Calculated properties

* indium aluminum nitride In2Al5N4 [R3m], (0001) facet: DFT-r2SCAN surface energy 0.37 J/m2
* Ru3Sb [P63/mmc]: DFT-r2SCAN volume 15.1 Å³/atom